Compound	Space group	System	Method	Result
BiSbTe$_3$	R3m	two-dimensional crystal, layer count 1	r²SCAN+D3(BJ)	ΔH$_f$ -0.13 eV/atom
L21 MnFe$_2$Si	-	-	PBEsol	average Fermi velocity 1.301 10⁵ m/s; electron spin polarization in an energy window around E$_F$ 97.78 %; highest spin moment of any atom 2.376 μB